Compound; Space group; Case; Method; Softest optical mode frequency at q = 0 (negative if unstable) [cm^-1]
GeSi₃; R3m, No. 160; pressurized to 0.5 GPa; GFN1-xTB (tight binding); 78.11